crystal; symmetry; system; functional; (1+/0) CTL above the VBM [eV]; (1+/0) CTL below the CBM [eV]
wurtzite ZnO; P63mc; Ir on Zn's site, net spin 2 μB at charge +1 and 3 μB at charge 0; HSE06; 2.33; 0.22